Computed values

r²SCAN+rVV10 predicts that atomic N adsorbed on a free monolayer of MoSe2 (coverage 0.66 per nm²) (remark: at best metastable, as a reacted form is lower in r2SCAN+rVV10) has a deformation energy of the surface of 0.66 eV, an interaction energy of the deformed adsorbate and surface of -2.54 eV, a nonlocal dispersion term of the adsorption energy of -0.15 eV, a zero-point energy change on adsorption of 0.11 eV and a highest harmonic wavenumber of the adsorbate of 712 cm-1.
optB88-vdW//rev-vdW-DF2 gives SiBrN(CH3)2 on the Si-terminated (021) facet of TiSi2 in the C49 structure (axis convention a < c < b) (remark: the same calculation in rev-vdW-DF2 missed its lab check) a formation energy (against CH4(g), NH3(g), SiH4(g), HBr(g) and H2(g)) of -0.51 eV.
r²SCAN+rVV10 predicts that the reaction As-Se + HF → As-F + H-Se of one molecule with one As-Se bond in vitreous As2Se3 (at one 2.41 Å bond picked for a low transition state, with the attacked As bonded to 3 Se, and the leaving Se to 2 As at an angle of 89° to the bond, at the transition state) (remark: a learned potential made the glass) has an imaginary wavenumber with the rest of the glass held still of 342 cm-1, a distance from the attacked As to the leaving Se of 4.00 Å, a distance from the attacked As to the molecule's F of 2.11 Å, a distance from the molecule's F to the transferred H of 1.22 Å and a distance from the leaving Se to the transferred H of 1.67 Å.
transition-state theory on RPBE with PBEsol's prefactor predicts that a single Ta adatom at an A step (with a square microfacet) of Hf(0001) (remark: the same calculation in r2SCAN+rVV10 missed its lab check on barriers; functionals disagree on its spin; the slab's magnetism may be an artefact) has a rate per path of descending the step by a hop (25 °C) of 2e-19 s⁻¹, a rate per path of descending the step by a hop (100 °C) of 3.1e-13 s⁻¹, a rate per path of descending the step by a hop (250 °C) of 3.5e-06 s⁻¹ and a rate per path of descending the step by a hop (400 °C) of 0.028 s⁻¹.